Simulation summary

compound  case  theory  minimum bond length from adsorbed-species oxygen to surface iridium [Å]  r_max(O–C), adsorbate-internal bonds [Å]  d(C–H) in the adsorbate [Å]  d(O–H) in the adsorbate [Å]
HCOOH on the methylcyclopentadienyl-modified Ir(111) slab (initial MeCp surface density 1.9 per nm²)  1.61 nm² surface supercell  rev-vdW-DF2  2.26  1.30  1.10  1.03